## Pb3Nb2SnO9 (Cm), on the lattice of Pb3Ti2SnO9
DFT (PBEsol) results
density of states within about 0.4 eV of the Fermi level: 0.342 states/eV per atom

## Mn₂AgZn (P4/mmm)
DFT (PBEsol) results
density of states within about 0.4 eV of the Fermi level: 0.689 states/eV per atom
largest spin moment on one atom: 3.389 μB